reaction Al(CH3CH(CH2)CH3)2(Cp)* → Al(CH3CH(CH2)CH3)(Cp)* + CH3CH(CH2)CH3* on Al-terminated RuAl(100) by rev-vdW-DF2 -> Al–C distance in the transition state, breaking bond 3.58 Å, magnitude of the imaginary vibrational wavenumber at the saddle point, slab kept rigid 61 cm-1, net Bader charge of the adsorbate at the transition state -2.21 e, zero-point energy correction to the forward activation energy -0.02 eV
scission of surface-bound Al(CH$_3$)Cl into surface-bound AlCl and CH$_3$ on the Al/Sc termination of Al$_3$Sc(111) by rev-vdW-DF2 -> Al–C distance in the transition state, breaking bond 2.57 Å, magnitude of the imaginary vibrational wavenumber at the saddle point, slab kept rigid 111 cm-1, net Bader charge of the adsorbate at the transition state -1.00 e, zero-point energy correction to the forward activation energy -0.03 eV
scission of surface-bound Al(CH$_2$CHCH$_2$)(CH$_3$)$_2$ into surface-bound Al(CH$_2$CHCH$_2$)(CH$_3$) and CH$_3$ on the Al/Ir termination of IrAl(110) by rev-vdW-DF2 (remark: close to its periodic image, so may depend on the cell's size) -> Al–C distance in the transition state, breaking bond 3.67 Å, magnitude of the imaginary vibrational wavenumber at the saddle point, slab kept rigid 123 cm-1, net Bader charge of the adsorbate at the transition state 0.12 e, zero-point energy correction to the forward activation energy -0.07 eV
formation of Al(CH$_3$CH(CH$_2$)CH$_3$)(Me-amd)* and CH$_3$CH(CH$_2$)CH$_3$* from the surface-bound amidinate complex Al(CH$_3$CH(CH$_2$)CH$_3$)2(Me-amd) on the Al/Ni-terminated (110) facet of NiAl, Me-amd: N,N'-dimethylacetamidinate by rev-vdW-DF2 -> Al–C distance in the transition state, breaking bond 2.53 Å, magnitude of the imaginary vibrational wavenumber at the saddle point, slab kept rigid 88 cm-1, net Bader charge of the adsorbate at the transition state -0.31 e, zero-point energy correction to the forward activation energy -0.04 eV